Computed values

chlorinated (-111) surface of monoclinic HfO2 with terminal and bridging Cl coverages of 2.3 and 6.9 nm⁻², respectively, reaction Cl* + Hf(NMe2)4 → NMe2* + HfCl(NMe2)3 (Hf(NMe2)4 = tetrakis(dimethylamido)hafnium), 1.31 nm² surface unit cell, gas-phase pressure of 10 Pa
functional: transition-state theory on r2SCAN+rVV10
remark: this method missed its lab check on sticking probabilities; a lower path may exist; includes the strain of a crowded layer
activation energy for reaction out of the adsorbed state from the Arrhenius equation at 250 °C: 1.47 eV
log10 of the forward prefactor in s⁻¹ at 250 °C, with the adsorbed state as the initial state: 9.7
log10 of the rate constant from the adsorbed state in s⁻¹ at 250 °C: -4.5
log10 of the rate constant of the reverse reaction in s⁻¹ at 250 °C: -3.6
decadic logarithm of the reaction probability per incident molecule at 250 °C: -17.8

amorphous SiO2 with 4.1 OH per 100 Å² of surface, bis(cyclopentadienyl)nickel adsorbed on a full inhibitor layer of (dimethylamino)trimethylsilane (bound by SiMe3(NMe2) + H* → SiC3H9* + C2H7N; 2.8 per nm²), less one molecule per cell,, 1.45 nm² surface unit cell, gas-phase pressure of 10 Pa
functional: transition-state theory on rev-vdW-DF2//r2SCAN+rVV10
remark: not checked against measurements; one patch of a glass that a learned potential made; the slab has a lower form; with estimated vibrations
lg θeq for molecular adsorption at 250 °C, with no reactions considered: -7.0

clean TiN(100) surface, reaction [C4H7O]* + Mo(CO)6 → [C4H7O]Mo(CO)5* + CO at a full inhibitor layer of butanal (bound by butanal → C4H7O* + ½ H2; 5.6 per nm²), 1.78 nm² supercell
functional: r2SCAN+rVV10
remark: not checked against measurements
energy change of reaction from isolated reactants to adsorbed products: 1.68 eV

clean W(110), reaction C2F3O* + H2 → C2HF3O + H* at a full inhibitor layer of CF3COOH (bound by CF3COOH → C2OF3* + O* + ½ H2; 3.4 per nm²), 1.48 nm² surface unit cell, gas-phase pressure of 10 Pa
functional: transition-state theory on optB88-vdW//r2SCAN+rVV10
remark: r2SCAN+rVV10 missed its lab check on layers' densities and losses
log10 of the rate constant from the adsorbed state in s⁻¹ at 250 °C: 12.8
log10 of the rate constant of the reverse reaction in s⁻¹ at 250 °C: 10.3
Arrhenius-form activation energy for release of the gaseous product from the surface at 250 °C: 1.93 eV
base-10 logarithm of the product desorption rate constant in s⁻¹ at 250 °C: 0.3
decadic logarithm of the reaction probability per incident molecule at 250 °C: -13.6